Computed values

## Pd2AgCu3 in P4/mmm, tetragonal
PET-OMAD-S (machine-learned potential) results
softest optical mode frequency at q = 0 (negative if unstable): 104.1 1/cm

## NiCuIn4 in P4/mmm, at 1.5 GPa
PET-MAD-S 1.6 (machine-learned potential) results
softest optical mode frequency at q = 0 (negative if unstable): 69.83 1/cm

## CuTl2PSe2 in I-4m2
PET-OMat-S (machine-learned potential) results
remark: metallic, and in good metals electrons carry most of the heat; the lattice part leaves out scattering by electrons, so may be too high
softest optical mode frequency at q = 0 (negative if unstable): 35.67 1/cm
Tr(κL)/3 at 300 K: 5.192 W/(m K)
lattice thermal conductivity perpendicular to the c axis at 300 K: 5.706 W/(m K)
orientation-averaged phonon thermal conductivity at 300 K for isotopically pure material: 5.214 W/(m K)

## Rb2TeO2F4 in I4/m, tetragonal, -1.6% [001] uniaxial strain
r2SCAN meta-GGA results
softest optical mode frequency at q = 0 (negative if unstable): 52.61 1/cm
average high-frequency dielectric constant: 2.124
long-wavelength refractive index n∞ averaged over polarisation directions: 1.458
optical birefringence (extraordinary minus ordinary): 0.043

## Ti3Ge in I4/mmm
PET-OMat-S (machine-learned potential) results
softest optical mode frequency at q = 0 (negative if unstable): 152.9 1/cm

## AlHI in Immm, on the lattice of InHI
GGA-PBEsol results
remark: doubtful
softest optical mode frequency at q = 0 (negative if unstable): -36.06 1/cm

## NiAu in P4/nmm, tetragonal, at p = 8 GPa
HSE06 hybrid DFT results
remark: doubtful: the cell isn't fully relaxed
softest optical mode frequency at q = 0 (negative if unstable): 77.70 1/cm

## ZrAu in P4/nmm
MACE-MPA-0 (machine-learned potential) results
softest optical mode frequency at q = 0 (negative if unstable): 85.24 1/cm

## KRbAuBr3I in Pm, monoclinic
HSE06 hybrid DFT results
softest optical mode frequency at q = 0 (negative if unstable): 35.97 1/cm

## CaIr2SiGe in I4mm
N12 results
softest optical mode frequency at q = 0 (negative if unstable): 123.9 1/cm

## TlCl2Br in Cm, at 3 GPa
HSE06+D3 results
softest optical mode frequency at q = 0 (negative if unstable): 33.21 1/cm

## Pb2MgSnSe4 in P2/m, monoclinic
PET-OMAD-S (machine-learned potential) results
softest optical mode frequency at q = 0 (negative if unstable): 37.25 1/cm

## MgHg4STe4 in Imm2, -2% uniaxial strain along [001]
MACE-MPA-0 (machine-learned potential) results
softest optical mode frequency at q = 0 (negative if unstable): 18.12 1/cm

## BaSr2MgO in P4/mmm, tetragonal
MACE-MPA-0 (machine-learned potential) results
softest optical mode frequency at q = 0 (negative if unstable): 43.59 1/cm

## BaCuAs2 in Cmcm, orthorhombic, (001)-plane biaxial strain: -0.5%
GGA-PBEsol results
softest optical mode frequency at q = 0 (negative if unstable): 76.37 1/cm

## TiTe2 in P63mc
DFT-LDA results
softest optical mode frequency at q = 0 (negative if unstable): 25.37 1/cm